First-principles data

LC-ωPBE-D3(BJ)/SMD//B3LYP-D4 predicts that the reaction of HF with the zirconium silicate model compound ZrF3-OSi(OH)3 to break the Zr–O bond under aqueous conditions (plus 3 explicit H2O, etchant conc. 1 M, route beginning with attachment of the incoming group to the metal) (remark: this method missed its lab check; the metal has fewer neighbors than in many solids, so may react far more easily than its film; the metal may hold too few waters; ωB97M-V's barriers on metals are below measured ones; forms with a further bridge, which can be much lower, were left out) has an effective activation Gibbs energy at 25 °C (maximum rise above the lowest preceding minimum, reactants included) of 33.7 kJ mol⁻¹ and a log10 of the Eyring rate constant per bond (s⁻¹) at 25 °C and 1 M etchant of 6.9.
LC-ωPBE-D3(BJ)/SMD//B3LYP-D4 gives the aqueous cleavage of the Si-O bond of SiF-O at a corner of the prism Si6O9, on the edge between its two triangles, whose other corners bear H (a cluster model of SiO2) by water (3 further explicit waters, in pure water, an alternative to the lowest path found, associative path) (remark: this method missed its lab check) an effective activation Gibbs energy at 25 °C (maximum rise above the lowest preceding minimum, reactants included) of 59.6 kJ mol⁻¹.
ωB97M-V/SMD//B3LYP-D4 gives the aqueous cleavage of the Si-O bond of Si(OH)3-OH by water (4 further explicit waters, in pure water, an alternative to the lowest path found, associative path) (remark: this method missed its lab check) an effective activation Gibbs energy at 25 °C (maximum rise above the lowest preceding minimum, reactants included) of 89.2 kJ mol⁻¹.
ωB97M-V/C-PCM//B3LYP-D4 gives the cleavage of the Si–Si bond in the Si cluster model Si(SiH3)(OH)2-SiH3 by HF in water (1 more explicit water molecule(s), etchant 1 M, non-lowest associative channel) (remark: this method missed its lab check) an effective activation Gibbs energy at 25 °C (maximum rise above the lowest preceding minimum, reactants included) of 113.0 kJ mol⁻¹.
LC-ωPBE-D3(BJ)/SMD//B3LYP-D4 gives the aqueous cleavage of the Si-N bond of Si(OSi(OH)3)(OH)2-NHSiH3 (a cluster model of nitride with silica on it) by HO2⁻ (keeping its O-O bond) (3 extra explicit H2O, [etchant] = 1 M, associative alternative to the lowest pathway found) (remark: this method missed its lab check; ωB97M-V's Si-N barriers are far below those from measured etch rates) an effective activation Gibbs energy at 25 °C (maximum rise above the lowest preceding minimum, reactants included) of 49.4 kJ mol⁻¹.
ωB97M-V/C-PCM//B3LYP-D4 predicts that the aqueous cleavage of the Si-N bond of Si(NH2)3-NH2 (a cluster model of silicon nitride) by OH⁻ (6 further explicit waters, etchant at 1 mol/L, associative path) (remark: this method missed its lab check; ωB97M-V's Si-N barriers are far below those from measured etch rates) has an effective activation Gibbs energy at 25 °C (maximum rise above the lowest preceding minimum, reactants included) of 71.0 kJ mol⁻¹ and a log10 of the Eyring rate constant per bond (s⁻¹) at 25 °C and 1 M etchant of 0.3.
r2SCAN-D4/SMD//B3LYP-D4 predicts that the aqueous cleavage of the Si-O bond of SiF3-OTi(OH)3 (a cluster model of a silicate of Ti) by water (3 further explicit waters, in pure water, an alternative to the lowest path found, associative path) (remark: this method missed its lab check; the metal has fewer neighbors than in many solids, so may react far more easily than its film; the metal may hold too few waters; forms with a further bridge, which can be much lower, were left out) has an effective activation Gibbs energy at 25 °C (maximum rise above the lowest preceding minimum, reactants included) of 56.0 kJ mol⁻¹.
PBE0-D3(BJ)/SMD//B3LYP-D4 predicts that the oxidation by aqueous H2O2 plus F⁻ anion of the Si-Si back bond of Si(OH)2-Si on an edge of an H-capped Si10 cluster ((100) model) (stepwise oxidation mechanism, with 3 additional explicit waters, etchant as a preformed complex at 1 M) (remark: this method missed its lab check) has an effective activation Gibbs energy at 25 °C (maximum rise above the lowest preceding minimum, reactants included) of 63.2 kJ mol⁻¹ and a log10 of the reaction rate per bond in 1/s from the Eyring equation at 25 °C with the preassociated etchant complex at 1 M of 1.7.